Calculated properties

low-cristobalite SiO₂(101) carrying 4.9 single (Q³) SiOH groups per 100 Å², reaction O-AlMe2* + Me2NNH2 → O-AlMe(NHNMe2)* + CH4 (co-reactant's ligand exchange; following O-H* + AlMe3 → O-AlMe2* + CH4; the grafted Al is bonded to one O and one OH of the surface), 1.63 nm² cell by transition-state theory on HSE06-D3(BJ)//r2SCAN+rVV10 (remark: r2SCAN+rVV10 missed its lab check on barriers) → log10 of the rate constant of crossing the barrier in s⁻¹ (from the adsorbed state, 100 °C) 1.8, log10 of the rate constant of crossing the barrier in s⁻¹ (from the adsorbed state, 200 °C) 3.9, log10 of the rate constant of crossing the barrier in s⁻¹ (from the adsorbed state, 300 °C) 5.2, log10 of the rate constant of crossing the barrier in s⁻¹ (from the adsorbed state, 400 °C) 6.2
OH/H-terminated Si(100)-(2×1) (one of each per dimer, all OH on the same side of the dimer row), reaction O-H* + O-Sn(NMe2)3* → (O)2Sn(NMe2)2* + HNMe2 (later ligand exchange; following O-H* + Sn(NMe2)4 → O-Sn(NMe2)3* + HNMe2; the grafted Sn is bonded to one O of the surface), 1.18 nm² cell by transition-state theory on r2SCAN+rVV10 (remark: this method missed its lab check on barriers; may be largely strain) → log10 of the rate constant of crossing the barrier in s⁻¹ (100 °C) 8.0, log10 of the rate constant of crossing the barrier in s⁻¹ (200 °C) 8.9, log10 of the rate constant of crossing the barrier in s⁻¹ (300 °C) 9.5, log10 of the rate constant of crossing the barrier in s⁻¹ (400 °C) 9.9
otherwise H-covered Si(001)-2×1 with rebonded SB steps, reaction CH3* + H* → CH4(g) (recombinative desorption) at two neighbouring rebonded atoms at a step's foot (Si-CH3 and Ge-H), 4.73 nm² cell by transition-state theory on rev-vdW-DF2//r2SCAN+rVV10 (remark: r2SCAN+rVV10 missed its lab check on barriers; a state with two lone dangling bonds may have a lower, spin-polarized form) → log10 of the rate constant of crossing the barrier in s⁻¹ (400 °C) -4.8, log10 of the rate constant of crossing the barrier in s⁻¹ (600 °C) -0.6, log10 of the rate constant of crossing the barrier in s⁻¹ (800 °C) 2.0, log10 of the rate constant of crossing the barrier in s⁻¹ (1000 °C) 3.8
Ge(001) 2×1 surface without co-adsorbates, reaction PHC(CH3)3* → PC(CH3)3* + H* (decomposition of an adsorbed fragment; the group's H moves to a surface Ge atom that is three or more bonds from its site, and its P atom bonds to a surface Ge atom that is two bonds from its site) at the two atoms of one dimer (Ge-PHC(CH3)3 and Ge-H), 2.56 nm² cell by transition-state theory on HSE06-D3(BJ)//r2SCAN+rVV10 (remark: r2SCAN+rVV10 missed its lab check on barriers) → log10 of the rate constant of crossing the barrier in s⁻¹ (300 °C) 0.3, log10 of the rate constant of crossing the barrier in s⁻¹ (400 °C) 2.2, log10 of the rate constant of crossing the barrier in s⁻¹ (500 °C) 3.5